DFT results

At the PBEsol ΔSCF on r²SCAN geometries level, a defect pair of zirconium-site yttrium and zirconium-site yttrium (Y_Zr–Y_Zr) in hafnium zirconium oxide HfZrO₄ in Pc, No. 7 (polar orthorhombic phase, Hf and Zr in alternate (001) planes, charge 0, atom: Y with 8 O at 2.11 to 2.91 Å, part of the defect) (remark: such values missed their lab check, which had only other elements) shows an Y 3d core-level shift with respect to Y_Hf in the -1 charge state of 0.27 eV. At the r²SCAN ΔSCF level, a defect pair of a vacancy on the oxygen sublattice and yttrium-site zirconium (V_O–Zr_Y) in cubic Y₂O₃ (charge -1, on the Y site with 6 O at 2.25 to 2.33 Å, atom: Y with 5 O at 2.23 to 2.34 Å, 2.3 Å from the defect) (remark: such values missed their lab check, which had only other elements; the ground state's spin is unsure; less sure, as charge may have moved towards the hole) shows an yttrium 3d core-electron binding energy minus its value at the same site in the defect-free lattice of -0.88 eV, a ΔEB(Y 3d) relative to the perfect-crystal Y site average of -0.90 eV and a final-state term of the Y 3d CLS (referenced to the equivalent site in the defect-free bulk) of -0.71 eV.